Calculations on a surface Hf atom (bonded to 4 F and 4 O; 2.2 Å below the adsorbate-free surface's top heavy atom) beside intact adsorbed H2S on fluorinated (-111) facet of m-HfO2 (θ_F = 18.3 nm⁻²) (adsorbed at an areal density of 0.76/nm²) with r²SCAN+rVV10 (remark: the surface is metastable, as it has a lower form; a bond of the surface opens) yield a length of the shortest hafnium–fluorine bond of 1.90 angstrom, a d_max(Hf–F) of 2.22 angstrom, a length of the shortest hafnium–oxygen bond of 2.10 angstrom and a d_max(Hf–O) of 2.40 angstrom.